Simulation summary

formula, symmetry, system, theory, remark, result
bare Cu(111), -, "reaction [C6H6N]* + HfCp(NMe2)3 → NMe2* + [C6H6N]Hf(C5H5)(NMe2)2 (HfCp(NMe2)3 = (cyclopentadienyl)tris(dimethylamido)hafnium) at a full inhibitor layer of aniline (bound by aniline → C6H6N* + ½ H2; 5.4 per nm²), less one molecule per cell,, 1.48 nm² cell", optB88-vdW//r²SCAN+rVV10, "not checked against measurements; a higher saddle may lie on the way; a surface atom is drawn up, over an unknown barrier; an inhibitor lifts off the surface, over an unknown barrier; from a constrained structure, not a true saddle; the true top may be higher", transition-state energy (relative to the separated reactants) 1.81 eV; activation barrier (from the adsorbed state) 2.64 eV
BaNi₂Ge₂, "I4/mmm, #139", cell and coordinates from the r²SCAN meta-GGA, DFT-PBEsol, -, "product ρλ of resistivity and mean free path (constant mean free path, along a) 10.4 ×10⁻¹⁶ Ω m²; product ρλ of resistivity and mean free path (constant mean free path, along c) 26.8 ×10⁻¹⁶ Ω m²; product ρλ of resistivity and mean free path (constant mean free path, from the conductivity's mean over directions) 13.1 ×10⁻¹⁶ Ω m²"